formula  space group  case  theory  remark  result
cubic HfC  Fm3̄m  Ir diffusing by the vacancy mechanism, substituting for Hf, as a complex with a vacant Hf site  r2SCAN  -  Bader charge on Ir at the saddle point -0.10 e; Ir magnetic moment at the saddle point 0 Bohr magnetons; saddle-point relaxation volume 4.0 Å^3; minimum Ir-C distance at the transition state 1.97 angstrom
N dangling bond bonded to three Ga in the Al$_{2}$SiO$_{5}$/GaN(0001) interfacial region  -  1.1 Å into the GaN from interface 2, the N face, (000-1), of GaN against Al2SiO5, total charge +1, reaction: among the atoms of N-H + H on an anion, a step that breaks N-H and O-H and forms N-H and O-H  r2SCAN  one path at one site in one model; a more direct path may be much lower; the reactants have a lower arrangement; only H's modes are counted; not checked against measurements  ΔZPE of the forward barrier for H -0.119 eV; ZPE correction to the forward barrier (D) -0.085 eV; ΔZPE‡_rev (H) -0.120 eV; ΔZPE‡_rev (D) -0.085 eV; zero-point energy correction to the reaction energy, with hydrogen 0.000 eV; ΔE_ZPE (reaction, D) 0.000 eV
Ga-doped antipolar orthorhombic Pbca ZrO₂ with 6.25% Ga on the cation sites and 1.56% charge-compensating O vacancies on the O sites  -  polar-phase (111) in-plane lattice, ε∥ = -1%, this phase in its lowest-energy epitaxial orientation, single quasirandom Zr₃₀Ga₂O₆₃ supercell  r2SCAN+rVV10  not checked against measurements  calculated energy gap (counting any defect levels) 3.95 eV
regular Ge-Ge bond with an additional O atom near the interface of GeO₂ on Ge(001) after nitridation of the GeO₂  -  distance from interface 2 into the Ge: 1.1 Å  TASK  one site in one model; one charge is only metastable; the defect moves or rebonds away from this site; its rebonding leaves an atom further out short of a bond; the same calculation in HSE06 missed its lab check  E(+2/0) − EV, with EV of Ge -0.73 eV
Al5W  P6322  interstitial N next to a vacancy of Al, vacancy on the 2b Al site, in a hole beside the vacant site  r2SCAN  not checked against measurements; probably only metastable against splitting into two defects  formation energy above that of the most favorable N site, at the Al-rich extreme where the formation energy of a native defect falls to zero 2.28 eV; formation energy above that of the most favorable N site, at the W-rich extreme where the formation energy of a native defect falls to zero 1.75 eV; formation energy relative to the most stable N site, at the midpoint of the chemical potential range 2.01 eV
the gas-phase ligand exchange SiH2I2 + Al(C2H5)3 → SiH2ICH2CH3 + Al(C2H5)2I  -  -  CCSD(T)//ωB97X-D3(BJ)  not checked against measurements  enthalpy change of the reaction at 298 K -105.9 kJ mol⁻¹
Zr_Ti in TiSi(210) (Si/Ti-terminated, site depth 0.8 Å)  -  cell axes ordered b < c < a  r2SCAN+rVV10 on rescaled rev-vdW-DF2 geometries  the same calculation in rev-vdW-DF2 missed its lab check on pure metals  substitution energy of Zr for Ti relative to bulk Zr and bulk Ti -0.20 eV; E_segr from a like site at 5.1 Å depth to this site (negative if exothermic) -0.17 eV
rock-salt MgO  -  Al_Mg-V_Mg pair, global-minimum configuration found for each charge state  HSE06  not checked against measurements  relaxation volume in charge state +1 with the Fermi level at the valence band maximum -2.0 Å^3; charge-state +1 relaxation volume, Fermi level pinned to the conduction band edge 8.4 Å^3
hexagonal Co  P6₃/mmc  (0001) equi-biaxial tensile straining with free Poisson relaxation perpendicular to the plane  PBEsol  -  stored elastic energy when biaxially strained by 0.8% 2.2 meV atom⁻¹; stored elastic energy when biaxially strained by 2% 13.0 meV atom⁻¹; stored elastic energy when biaxially strained by 4% 48.1 meV atom⁻¹; stored elastic energy when biaxially strained by 6% 100.2 meV atom⁻¹; stored elastic energy when biaxially strained by 8% 164.5 meV atom⁻¹; stored elastic energy when biaxially strained by 10% 236.0 meV atom⁻¹
(336̄4) twin grain boundary in WC-structured TaN  -  -  r2SCAN + Landauer transport  this method missed its lab check on pure metals' clean boundaries; a lower structure may exist; sensitive to the cell, as the crystal has few channels  RA product 107 fΩ m²; mean electron reflection probability 77.3 %; ballistic Landauer conductance per unit area 0.007229 ×10¹⁵ S/m²
the aqueous cleavage of the Hf-O bond of Hf(OH)3-OAl(OH)2(H2O) (a cluster model of doped or mixed HfO2) by H3PO4  -  3 further explicit waters, etchant at 1 mol/L, a path on which the metal first binds the new group  LC-ωPBE-D3(BJ)/SMD//B3LYP-D4  this method missed its lab check; the metal has fewer neighbors than in many solids, so may react far more easily than its film; the metal may hold too few waters; ωB97M-V's barriers on metals are below measured ones; forms with a further bridge, which can be much lower, were left out  Gibbs energy of activation at 25 °C taken as the largest increase from the reactants or any preceding minimum 41.3 kJ mol⁻¹; log₁₀(k_TST/s⁻¹) per bond (25 °C, [etchant] = 1 M) 5.6
amorphous Ga-Zn oxide (Ga:Zn = 1:1)  -  H atom (of a hydroxyl; nearest O at 0.993 and 1.69 Å; its O has Zn at 1.91 Å (which has 4 O), Zn at 1.99 Å (4 O), Ga at 2.35 Å (5 O)) at interstitial H (charge +1; as a hydroxyl; nearest metals Zn at 2.2 Å, Zn at 2.5 Å, Ga at 2.7 Å, Zn at 2.7 Å and Ga at 2.8 Å)  r2SCAN  such values missed their lab check, which had only other elements; a learned potential made the glass; includes a lasting rearrangement of the glass  NQCC C_Q for ²H 0.210 MHz; asymmetry parameter of the nuclear quadrupole interaction 0.07
the reaction 2 Ni(iPr-amd)2(g) + 3/2 SiH3Cl(g) → Ni2Si(s) + 4 CH3CH(CH3)NC(CH3)NC(CH3)CH3(g) + 1/2 SiHCl3(g) + 4 H2(g)  -  iPr-amd: N,N'-diisopropylacetamidinate  RPBE//rev-vdW-DF2  this method missed its lab check, putting depositions too far uphill  electronic reaction energy ΔEr -1.43 eV; ΔG_rxn (200 °C, each gas at 1 bar) -5.95 eV; ΔG_rxn (300 °C, each gas at 1 bar) -6.74 eV; ΔG_rxn (400 °C, each gas at 1 bar) -7.53 eV
gas-phase abstraction WH2Cp2 + CF3 → WHCp2 + CHF3  -  -  ωB97M-V//ωB97X-D3(BJ)  -  Eckart tunneling coefficient of the highest-lying transition state at 100 °C 1; Eckart tunneling coefficient of the highest-lying transition state at 200 °C 1; Eckart tunneling coefficient of the highest-lying transition state at 300 °C 1; Eckart tunneling coefficient of the highest-lying transition state at 400 °C 1
Ge(110), with one H on each top Ge atom  -  etch step (*Ge)(*GeH)Ge(OH)2 + H2O(g) + H2O(g) → (*Ge)Ge(OH)3 + *GeH2 + H2O(g) (H2O breaking the Ge-Ge chain bond, with a second H2O as the proton's relay; once the site has reacted with 1 H2O), 1.36 nm² cell  HSE06-D3(BJ)//r2SCAN+rVV10 with a ωB97M-V cluster correction  r2SCAN+rVV10 missed its lab check on barriers; a higher saddle may lie on the way; the saddle covers only a later part of the step  activation barrier relative to the adsorbed reactants 2.10 eV; transition-state energy relative to the separated reactants 1.17 eV
C interface diffusion at the Cu(111) ∥ Ru(0001) CSL interface  -  13:12 lattice match, 16.1° rotation, strains of -2.7% and -2.7% in Ru  RPBE  the same calculation in r2SCAN missed its lab check; an idealized interface  interstitial C migration energy along [1̄01] 1.01 eV; interstitial C migration energy along [12̄1] 1.01 eV
gas-phase dissociative ionization e⁻ + Ti(SiH3)(NMe2)3 → Ti(NMe2)3 + SiH3⁺ + 2 e⁻  -  -  ωB97M-V//ωB97X-D3(BJ)  not checked against measurements  Eth (thermochemical, 0 K) 10.37 eV
vapor-phase SiF₂ insertion into a bond of IrH(CO)₄ producing Ir(SiHF₂)(CO)₄  -  -  PW6B95-D3(BJ)//ωB97X-D3(BJ)  the same calculation in ωB97M-V missed its lab check on transition metals' reaction enthalpies  enthalpy change of the reaction at 298 K -174.8 kJ mol⁻¹
cleavage of WCl₆* into WCl₅* + Cl* on a tetragonal WSi₂(112) slab terminated by Si and pre-covered by 3.2 N(CH₃)₂ per nm²  -  cell cross-section 1.24 nm^2  optB88-vdW//rev-vdW-DF2  the same calculation in rev-vdW-DF2 missed its lab check on clean surfaces' barriers; any barrier to entering the layer is left out  ETS relative to the gas-phase reactant -2.34 eV
amorphous HfO2 on amorphous In3GaZn2O8  -  Ga atom (bonded to 4 O at 1.79 to 1.94 Å; 2.4 Å from the defect's centre; 1.1 Å into the amorphous In3GaZn2O8 from the interface) at an O vacancy (charge +2; 0.5 Å into the amorphous In3GaZn2O8 from the interface) in a stack  PBEsol ΔSCF on HSE06 geometries  atoms' shifts narrowly missed their lab check; one small model of the interface; includes a wider rearrangement of the stack  Ga 2p core-level shift with respect to the mean binding energy in the interior of a-In₃GaZn₂O₈ without the defect 0.44 eV; gallium 2p chemical shift excluding final-state screening, referred to the average photoemission line inside the amorphous In₃GaZn₂O₈ film without the defect 0.52 eV; final-state shift ΔEFS(Ga 2p) vs. the mean line inside a-In₃GaZn₂O₈ without the defect -0.08 eV
zinc-blende SiGe  F-43m  vacancy of Ge next to interstitial O, an ordered alloy, charge 0, C2v symmetry, local vibrational mode: the 2nd highest of 5, mostly of atoms other than the defect's O  r2SCAN  -  vibrational frequency in the harmonic approximation 535 cm⁻¹; harmonic vibrational frequency (64-site supercell, single k-point) 539 cm⁻¹; harmonic frequency ω with the defect oxygen atom labeled as ¹⁸O instead of ¹⁶O 533 cm⁻¹
zircon-type ZrSiO₄  -  Nb_Zr, chemical potentials referenced to the elemental phases  r2SCAN with HSE06 band edges  not checked against measurements  defect formation energy at mid-gap 3.02 eV; favoured charge state with the Fermi energy at the middle of the band gap 1 e
non-crystalline In–Ga–Zn oxide with [In]:[Ga]:[Zn] = 2:3:1  -  O atom (bonded to 2 In and 1 Ga at 1.84 to 2.20 Å), no defects, quench #4  HSE06 on r2SCAN geometries  such values missed their lab check; a learned potential made the glass  ¹⁷O quadrupolar coupling constant C_Q 4.47 MHz
one Cl atom replacing one O atom in a-InGaZnO₄ at a reduced density of 5.24 g/cm³  -  avg. over sites  HSE06 + transition-state theory with r2SCAN prefactors  a learned potential made the glass; not checked against measurements; only 4 of 8 sites gave a value; a lower hop is often missed; one hop doesn't show how mobile it is  log10 k_hop for Cl relocating by its lowest-barrier hop, k in s⁻¹, q = +1, 100 °C -6.9; log10 k_hop for Cl relocating by its lowest-barrier hop, k in s⁻¹, q = +1, 250 °C -1.2; log10 k_hop for Cl relocating by its lowest-barrier hop, k in s⁻¹, q = +1, 400 °C 2.0
SiO₂ on polar Al₀.₂₅Ga₀.₇₅N surfaces  -  Ga atom (bonded to 3 N at 1.92 to 2.01 Å and 1 O at 2.06 Å; 1.6 Å from the defect's centre; 0.7 Å into the Al0.25Ga0.75N from the interface at the metal face (0001) of Al0.25Ga0.75N) at a Ga dangling bond (backed by three N) with added F (charge 0; at the interface at the metal face (0001) of Al0.25Ga0.75N) in a stack  HSE06 ΔSCF  atoms' shifts narrowly missed their lab check; one small model of the interface; the passivant doesn't stay bonded at the defect; the defect has rebonded away from its first site  Ga 2p core-level shift relative to the mean binding energy inside defect-free Al₀.₂₅Ga₀.₇₅N 0.73 eV
the reaction CNH* → NH* + C* on Al/Cu-terminated θ-CuAl2(101)  -  -  optB88-vdW//rev-vdW-DF2  not checked against measurements; the surface itself rearranges  ΔEr (each adsorbed species calculated separately) -0.73 eV
Ni(CO)₄* → Ni(CO)₃* + CO* over NiAl(110) terminated by Al and Ni, C₂H₅ precoverage 2.1 nm⁻²  -  cell cross-section 0.94 nm^2  RPBE//rev-vdW-DF2  the clean surface was searched harder than the layer; no saddle was found on the path; the clean surface's value is doubtful; the top lies below the separated reactants or products  ΔE_max of the proposed path (covered − clean surface, gas-phase reference) 0.48 eV
wurtzite ZnO  P63mc  N on O's site next to interstitial Li, in its lowest form at each charge  DD-r2SCAN  not checked against measurements  relaxation volume in charge state +1 with the Fermi level at the valence band maximum 7.3 Å^3; charge-state +1 relaxation volume, Fermi level pinned to the conduction band edge 9.7 Å^3; strain derivative of the defect formation energy, dE_f/dε, for biaxial tension in the (001) plane, q = +1, EF at the VBM -124 meV/%; strain derivative of the defect formation energy for uniaxial stress along [100] (tensile strain positive), charge state +1, EF at the VBM, minimum over defect orientations -35 meV/%; max. dE_f/dε over orientations (uniaxial stress ∥ [100], tensile ε > 0, q = +1, EF = E_VBM) -34 meV/%
an extra Ni atom in amorphous GeO2  -  Fermi level at mid-gap  r2SCAN  not checked against measurements; a learned potential made the glass  ground-state charge state 2 e
GaN(0001) with 0.75 ML F (relative to top-layer Ga)  -  etch step *GaF2 + HCl(g) → *GaF2-Cl + H (on 1 N), where Cl is shared with Ga and Ga (HCl splitting its H-Cl bond), 1.05 nm^2 surface supercell  r2SCAN+rVV10  not checked against measurements; other bonds change too; the polar slab has an unscreened field  reaction energy referenced to the separated reactants -1.02 eV
uncovered (111) face of aluminum  -  band of the Mo-O stretch of O bonded to Al and Mo (one mode per cell) at the reacting site after the step MoO2Cl2 → MoOCl2* + O*, supercell cross-section 1.1 nm²  PBEsol  such values missed their lab check in r2SCAN+rVV10; the product may have lower forms  vibrational frequency in the harmonic approximation 701 cm⁻¹
o-HfO₂  Pca2₁  Sr_Hf-Hᵢ pair, charge 0, spin 1/2, about C1 symmetry, nucleus: Hf with 7 O at 2.01 to 2.27 Å, 3.99 Å from the atom with the most spin  PBEsol on HSE06 geometries  this charge is never the stable one; the electron may be partly the host's own; the isotropic part lacks core polarization  isotropic hyperfine coupling constant of ¹⁷⁷Hf 14.8 MHz; ¹⁷⁷Hf anisotropic hyperfine parameter b (A∥ = a + 2b) 5.37 MHz